hybrid DFT (HSE06) run on beryllium tungstate (BeWO4) (I-4) finished: computed electronic band gap = 6.50 eV
HSE06+D3 run on Cs3Mg2ZnSb3 (Pmmn) finished: computed electronic band gap = 0.80 eV
hybrid DFT (HSE06) run on LiInGeSe4 (I-4) finished: computed electronic band gap = 2.87 eV
hybrid DFT (HSE06) run on K2Mg2AsP (Pmna) finished: computed electronic band gap = 2.16 eV
DFT (r2SCAN) run on hafnium tungstate (HfW2O8) (C2/c) finished: computed electronic band gap = 3.65 eV
hybrid DFT (HSE06) run on LiCl·H2O (Pmma) finished: computed electronic band gap = 6.93 eV
hybrid DFT (HSE06) run on manganese dinitrate (Mn(NO3)2) (Pa-3) finished: computed electronic band gap = 4.30 eV
HSE06+D3 run on Sb2TeSe2 (Pnma) finished: computed electronic band gap = 0.95 eV
r2SCANh run on Pb16Zr3Ti12TeO48 (I4mm) finished: computed electronic band gap = 2.87 eV
hybrid DFT (HSE06) run on CuZnBeGaS4 (P222_1) finished: computed electronic band gap = 3.03 eV
hybrid DFT (HSE06) run on CsPt2Ga (I-42d) finished: computed electronic band gap = 0.00 eV
PBE0 run on Na2Ca11Mg21Ga2O36 (P3m1) finished: computed electronic band gap = 5.26 eV
hybrid DFT (HSE06) run on K2H(CN) (R3m) finished: computed electronic band gap = 4.68 eV
hybrid DFT (HSE06) run on CdZnSb2 (P212121) finished: computed electronic band gap = 0.47 eV
hybrid DFT (HSE06) run on t-sodium tetrathioantimonate finished: computed electronic band gap = 3.12 eV
hybrid DFT (HSE06) run on Cs6K6Ge8Ta6Si4O45 (P3) finished: computed electronic band gap = 4.69 eV
hybrid DFT (HSE06) run on rutile-type zirconium(IV) oxide finished: computed electronic band gap = 5.25 eV [experiment: ZrO2 (phase not stated): band gap = 5.8 eV (indirect)]
hybrid DFT (HSE06) run on GdIn7Se19S (P2_1) finished: computed electronic band gap = 1.98 eV
revTPSS run on Al16GeSb15 (I-43m) finished: computed electronic band gap = 0.00 eV
r2SCANh run on Bi2PdO4 (P4/ncc) finished: computed electronic band gap = 1.08 eV
hybrid DFT (HSE06) run on PZT 20/80 (Pb5ZrTi4O15) (Cmm2) finished: computed electronic band gap = 3.21 eV
hybrid DFT (HSE06) run on Be3BPON4 (P21) finished: computed electronic band gap = 7.10 eV
DFT (r2SCAN) run on Si17O6N14 (P2_1) finished: computed electronic band gap = 1.77 eV
DD-r2SCANH with spin-orbit coupling run on Li2Ba2SrCaSi2N6 (Cc) finished: computed electronic band gap = 3.33 eV
hybrid DFT (HSE06) run on Tl3HgRu4O14 (R-3m) finished: computed electronic band gap = 0.00 eV
hybrid DFT (HSE06) run on yttrium orthoborate (YBO3) (R-3c) finished: computed electronic band gap = 7.08 eV
hybrid DFT (HSE06) run on InAlAs2 (Pna2_1) finished: computed electronic band gap = 1.67 eV
HSEsol run on NaMg26Se26I (F-43m) finished: computed electronic band gap = 3.13 eV
hybrid DFT (HSE06) run on Sc17Mo3TcO35F (P1) finished: computed electronic band gap = 1.66 eV
hybrid DFT (HSE06) run on SnSi2O5 (Pnna) finished: computed electronic band gap = 4.60 eV
hybrid DFT (HSE06) run on K3HgInTeS3 (P2_1/c) finished: computed electronic band gap = 2.33 eV
DFT (r2SCAN) run on La2Th3Ge5 (R-3m) finished: computed electronic band gap = 0.00 eV